First-principles data

[B3LYP-D4/C-PCM with no outer waters] aqueous [Zr(C₂H₆O₇P₂)(H₂O)₆]²⁺ ion, square antiprismatic, singlet, ligand bound by 2 phosphoryl O, protonated at alcohol O and phosphoryl O ×2; ligand, in any protonation state: 1-hydroxyethane-1,1-diphosphonate: O–H bond length for the most positively charged H = 0.972 Å, ZPVE = 684.3 kJ/mol, coordination number of zirconium = 8
[B3LYP-D4/C-PCM with no outer waters] [B(C₂H₃O₂)(OH)₂]⁰(aq), trigonal planar, singlet, ligand bound by 1 carboxyl O; ligand, in any protonation state: acetate: O–H bond length for the most positively charged H = 0.970 Å, ZPVE = 222.4 kJ/mol, coordination number of boron = 3
[B3LYP-D4/C-PCM with no outer waters] aqueous [ZrF3(H2O)5]⁺, distorted square antiprismatic, singlet: O–H bond length for the most positively charged H = 0.972 Å, ZPVE = 341.3 kJ/mol, coordination number of zirconium = 8
[B3LYP-D4/C-PCM with no outer waters] [RuF₄(OH)₂]2− in water, octahedral triplet, two unpaired electrons: O–H bond length for the most positively charged H = 0.972 Å, ZPVE = 89.5 kJ/mol, coordination number of ruthenium = 6
[B3LYP-D4/C-PCM with no outer waters] aqueous [Pb(C₂H₃N₃)(H₂O)₅]²⁺ ion, distorted pentagonal pyramidal, singlet, ligand bound by 1 ring N, protonated at ring N; ligand, in any protonation state: 1,2,4-triazole: O–H bond length for the most positively charged H = 0.971 Å, ZPVE = 469.8 kJ/mol, coordination number of lead = 6
[B3LYP-D4/C-PCM with no outer waters] aqueous [Ru(C₂HO₄)(H₂O)₅]²⁺ ion, octahedral, doublet, ligand bound by 1 carboxyl O, protonated at carboxyl O; ligand, in any protonation state: oxalate: O–H bond length for the most positively charged H = 0.975 Å, ZPVE = 440.0 kJ/mol, coordination number of ruthenium = 6
[B3LYP-D4/C-PCM with no outer waters] [Ga(C₆H₆O₇)(H₂O)₄]⁺ in aqueous solution, octahedral, singlet, ligand bound by 1 alcohol O and 1 carboxyl O, protonated at carboxyl O ×2; ligand, in any protonation state: citrate: O–H bond length for the most positively charged H = 0.974 Å, ZPVE = 607.9 kJ/mol, coordination number of gallium = 6
[B3LYP-D4/C-PCM with no outer waters] aqueous [Ti(SO₄)(H₂O)₅]²⁺ ion, pentagonal bipyramidal, singlet, ligand bound by 2 sulfuryl O; ligand, in any protonation state: sulfate: O–H bond length for the most positively charged H = 0.975 Å, ZPVE = 378.9 kJ/mol, coordination number of titanium = 7
[B3LYP-D4/C-PCM with no outer waters] [MoO₂Cl(OH)(H₂O)₂]⁰(aq), distorted octahedral singlet complex: O–H bond length for the most positively charged H = 0.971 Å, ZPVE = 184.4 kJ/mol, coordination number of molybdenum = 6
[B3LYP-D4/C-PCM with no outer waters] [Ce(C₂H₄O₂)(OH)(H₂O)₇]3+ in water, capped square antiprismatic, singlet, ligand bound by 1 carboxyl O, protonated at carboxyl O; ligand, in any protonation state: acetate: O–H bond length for the most positively charged H = 0.972 Å, ZPVE = 642.5 kJ/mol, coordination number of cerium = 9
[B3LYP-D4/C-PCM with no outer waters] [Zn(CHN₄)(H₂O)₅]⁺ in aqueous solution, octahedral, singlet, ligand bound by 1 ring N; ligand, in any protonation state: tetrazolate: O–H bond length for the most positively charged H = 0.971 Å, ZPVE = 416.6 kJ/mol, coordination number of zinc = 6
[B3LYP-D4/C-PCM with no outer waters] [CoF₃(H₂O)₃]⁰(aq), octahedral, spin multiplicity 1: O–H bond length for the most positively charged H = 0.975 Å, ZPVE = 220.5 kJ/mol, coordination number of cobalt = 6
[B3LYP-D4/C-PCM with no outer waters] aqueous [Zn(C2H3N4)(H2O)5]⁺, octahedral, singlet, ligand bound by 1 ring N; ligand, in any protonation state: 3-amino-1,2,4-triazole: O–H bond length for the most positively charged H = 0.972 Å, ZPVE = 495.4 kJ/mol, coordination number of zinc = 6
[B3LYP-D4/C-PCM with no outer waters] aqueous-phase [GeCl₄(OH)(H₂O)]−, octahedral, spin multiplicity 1: O–H bond length for the most positively charged H = 0.973 Å, ZPVE = 113.3 kJ/mol, coordination number of germanium = 6
[B3LYP-D4/C-PCM with no outer waters] [RuF₅(H₂O)]2− in water, spin-1/2 octahedral complex: O–H bond length for the most positively charged H = 0.973 Å, ZPVE = 88.7 kJ/mol, coordination number of ruthenium = 6
[B3LYP-D4/C-PCM with no outer waters] aqueous-phase [Ni(C₂O₄)(OH)(H₂O)₃]−, octahedral, triplet, ligand bound by 2 carboxyl O; ligand, in any protonation state: oxalate: O–H bond length for the most positively charged H = 0.971 Å, ZPVE = 291.2 kJ/mol, coordination number of nickel = 6
[B3LYP-D4/C-PCM with no outer waters] [TiOF₂(OH)₂]2− in water, distorted SPY-5, singlet: O–H bond length for the most positively charged H = 0.968 Å, ZPVE = 81.8 kJ/mol, coordination number of titanium = 5
[B3LYP-D4/C-PCM with no outer waters] aqueous [Zr(OH)₂(H₂O)₆]²⁺ ion, snub disphenoid, spin singlet: O–H bond length for the most positively charged H = 0.972 Å, ZPVE = 458.8 kJ/mol, coordination number of zirconium = 8
[B3LYP-D4/C-PCM with no outer waters] [Ce(H₃SiO₄)(H₂O)₇]3+ in water, square antiprismatic, singlet, ligand bound by 1 O, protonated at O ×3; ligand, in any protonation state: silicate: O–H bond length for the most positively charged H = 0.972 Å, ZPVE = 570.4 kJ/mol, coordination number of cerium = 8
[B3LYP-D4/C-PCM with no outer waters] [Zn(C₃H₅O₃)(H₂O)₅]⁺ in aqueous solution, octahedral, singlet, ligand bound by 1 carboxyl O, protonated at alcohol O; ligand, in any protonation state: L-lactate: O–H bond length for the most positively charged H = 0.971 Å, ZPVE = 539.6 kJ/mol, coordination number of zinc = 6
[B3LYP-D4/C-PCM with no outer waters] [Al(NH₂OH)(H₂O)₅]3+ in water, octahedral, singlet, ligand bound by 1 O on N, protonated at amine N; ligand, in any protonation state: hydroxylamine: O–H bond length for the most positively charged H = 0.973 Å, ZPVE = 452.4 kJ/mol, coordination number of aluminum = 6
[B3LYP-D4/C-PCM with no outer waters] [VF₃(OH)(H₂O)₂]⁰(aq), distorted octahedral, S = 1/2: O–H bond length for the most positively charged H = 0.972 Å, ZPVE = 181.6 kJ/mol, coordination number of vanadium = 6
[B3LYP-D4/C-PCM with no outer waters] [Ni(C₂O₄)₂(H₂O)₂]2− in water, octahedral, triplet, ligand bound by 4 carboxyl O; ligand, in any protonation state: oxalate: O–H bond length for the most positively charged H = 0.971 Å, ZPVE = 264.6 kJ/mol, coordination number of nickel = 6
[B3LYP-D4/C-PCM with no outer waters] aqueous [Ir(H2O)6]³⁺, octahedral, singlet: O–H bond length for the most positively charged H = 0.976 Å, ZPVE = 412.2 kJ/mol, symmetric Ir–L stretch frequency (harmonic) = 523 cm^-1, coordination number of iridium = 6
[B3LYP-D4/C-PCM with no outer waters] [Ce(C₆H₄O₂)(H₂O)₇]⁺ in aqueous solution, tricapped trigonal prismatic, doublet, ligand bound by 2 phenolic O; ligand, in any protonation state: catecholate: O–H bond length for the most positively charged H = 0.970 Å, ZPVE = 659.4 kJ/mol, coordination number of cerium = 9
[B3LYP-D4/C-PCM with no outer waters] aqueous [Cu(CH₄N₂S)(H₂O)₅]²⁺ ion, octahedral, doublet, ligand bound by 1 S; ligand, in any protonation state: thiourea (remark: a structure keeps a stray imaginary mode): O–H bond length for the most positively charged H = 0.973 Å, ZPVE = 485.5 kJ/mol, coordination number of copper = 6
[B3LYP-D4/C-PCM with no outer waters] aqueous [Sc(H3SiO4)(H2O)5]²⁺, octahedral, singlet, ligand bound by 1 O, protonated at O ×3; ligand, in any protonation state: silicate: O–H bond length for the most positively charged H = 0.972 Å, ZPVE = 441.0 kJ/mol, coordination number of scandium = 6
[B3LYP-D4/C-PCM with no outer waters] [Pb(C₂H₂N₃)(H₂O)₃]⁺ in aqueous solution, distorted seesaw, singlet, ligand bound by 1 ring N; ligand, in any protonation state: 1,2,4-triazole: O–H bond length for the most positively charged H = 0.971 Å, ZPVE = 315.7 kJ/mol, coordination number of lead = 4
[B3LYP-D4/C-PCM with no outer waters] [Ge(C₂H₄NO₂)(OH)₃]⁰(aq), trigonal bipyramidal, singlet, ligand bound by 1 O on N and 1 carbonyl O, protonated at amide N; ligand, in any protonation state: acetohydroxamate: O–H bond length for the most positively charged H = 0.971 Å, ZPVE = 287.2 kJ/mol, coordination number of germanium = 5
[B3LYP-D4/C-PCM with no outer waters] [MoOF(OH)₂(H₂O)₂]⁰(aq), distorted octahedral, S = 1/2: O–H bond length for the most positively charged H = 0.973 Å, ZPVE = 211.9 kJ/mol, coordination number of molybdenum = 6
[B3LYP-D4/C-PCM with no outer waters] [Zn(C₃H₄N₂)(OH)(H₂O)₃]⁺ in aqueous solution, trigonal bipyramidal, singlet, ligand bound by 1 ring N, protonated at ring N; ligand, in any protonation state: pyrazole: O–H bond length for the most positively charged H = 0.972 Å, ZPVE = 414.9 kJ/mol, coordination number of zinc = 5
[B3LYP-D4/C-PCM with no outer waters] [Cu(HSO₄)(H₂O)₃]⁰(aq), distorted seesaw, singlet, ligand bound by 1 sulfuryl O, protonated at sulfuryl O; ligand, in any protonation state: sulfate: O–H bond length for the most positively charged H = 0.971 Å, ZPVE = 268.1 kJ/mol, coordination number of copper = 4